DFT results

Cl at the Σ3 (111)[1-10] symmetric tilt grain boundary (coherent twin) in fcc Ir, substituting for Ir, 1.3 solute atoms per nm² by LAK + Landauer transport (remark: the same calculation in r2SCAN missed its lab check on pure metals' clean boundaries; may not be converged) → RA_doped − RA_clean 0.105 fΩ m², specific resistance (resistance × area) 0.204 fΩ m², ⟨R⟩, average electron reflection probability 27.5 %, specific Landauer conductance (per unit area) 1.347 ×10¹⁵ S/m²
interstitial-site C at the 64° asymmetric boundary joining (8 -9 1 12) and (3 2 -5 -18) grain surfaces in Ru (hcp), 106 sites prescreened with a machine-learned potential, this one at rank 9 from the most stable, 0.8 solute atoms per square nanometre by PBEsol + Landauer transport (remark: the same calculation in r2SCAN missed its lab check on pure metals' clean boundaries) → RA_doped − RA_clean -0.010 fΩ m², specific resistance (resistance × area) 0.682 fΩ m², average probability that an electron coming from the (8 -9 1 12) grain is reflected 53.0 %, average probability that an electron coming from the (3 2 -5 -18) grain is reflected 54.9 %, specific Landauer conductance (per unit area) 0.7909 ×10¹⁵ S/m²
Cu at the Σ3 (112) coherent twin (symmetric tilt about [1-10]) in bcc Mo, on Mo sites, solute coverage 8.22 atoms/nm² by LAK + Landauer transport (remark: the same calculation in r2SCAN missed its lab check on pure metals' clean boundaries; may not be converged) → RA_doped − RA_clean 0.217 fΩ m², specific resistance (resistance × area) 0.893 fΩ m², ⟨R⟩, average electron reflection probability 50.7 %, specific Landauer conductance (per unit area) 0.5681 ×10¹⁵ S/m²
Σ3 (112) symmetric tilt grain boundary about the [1-10] axis in CsCl-type RuAl, with Co substituting for Al, segregant areal density 1.15 nm^-2 by r2SCAN + Landauer transport (remark: this method missed its lab check on pure metals' clean boundaries; what a magnetic solute adds depends strongly on the functional; the functionals differ on the solute's moment; may not be converged) → RA_doped − RA_clean 0.116 fΩ m², specific resistance (resistance × area) 0.771 fΩ m², ⟨R⟩, average electron reflection probability 51.2 %, specific Landauer conductance (per unit area) 0.6642 ×10¹⁵ S/m²
fcc Cu Σ13 (320)[001] symmetric tilt GB with Ti at the boundary, on Cu sites, solute coverage 1.45 atoms/nm² by PBEsol + Landauer transport (remark: the same calculation in r2SCAN missed its lab check on pure metals' clean boundaries; may not be converged) → RA_doped − RA_clean 0.232 fΩ m², specific resistance (resistance × area) 0.348 fΩ m², ⟨R⟩, average electron reflection probability 28.9 %, specific Landauer conductance (per unit area) 0.8305 ×10¹⁵ S/m²
Zn substitutionals on Si sites at the (011) TB in C54 TiSi2, solute coverage 3.53 nm⁻², axes a < b < c by r2SCAN + Landauer transport (remark: this method missed its lab check on pure metals' clean boundaries; may not be converged) → RA_doped − RA_clean 0.704 fΩ m², specific resistance (resistance × area) 1.53 fΩ m², ⟨R⟩, average electron reflection probability 48.3 %, specific Landauer conductance (per unit area) 0.3158 ×10¹⁵ S/m²
O solute at the fcc Rh Σ7 (321)[-111] STGB, interstitial, 1.23 solute atoms/nm² by r2SCAN + Landauer transport (remark: this method missed its lab check on pure metals' clean boundaries; may not be converged) → RA_doped − RA_clean -0.025 fΩ m², specific resistance (resistance × area) 0.478 fΩ m², ⟨R⟩, average electron reflection probability 52.5 %, specific Landauer conductance (per unit area) 1.098 ×10¹⁵ S/m²
Al substituting for Cu at the asymmetric 37° grain boundary (-4 -3 5)/(-1 0 1) in θ-CuAl2, lowest arrangement found, 3.47 antisite atoms per nm² by r2SCAN + Landauer transport (remark: this method missed its lab check on pure metals' clean boundaries; includes any change in the boundary's own structure) → RA_doped − RA_clean -0.065 fΩ m²